r2SCAN predicts that ordered CsO4I0.5Br0.5 (I-4m2) has a mean electron effective mass of 0.82 electron masses.
r2SCAN predicts that Be4SeO3 (P-43m) has a mean electron effective mass of 0.44 electron masses.
TASK predicts that ordered Na0.5K0.5TaS2 (P-3m1) (remark: doubtful) has a mean electron effective mass of 0.77 electron masses.
LAK gives Li4NI (P4/nmm) a mean electron effective mass of 0.34 electron masses.
HSE06 predicts that Ca2GeSe3 (P-3m1) has a mean electron effective mass of 0.26 electron masses.
optB88-vdW predicts that Sr2Ca2Pb2P2BiSb (Cm) (remark: doubtful) has a mean electron effective mass of 0.39 electron masses.
mTASK gives BaCdH2O2F2 (Pm) a mean electron effective mass of 0.59 electron masses.
WC predicts that Sn2HfSiO8 (Cmmm) has a mean electron effective mass of 0.29 electron masses.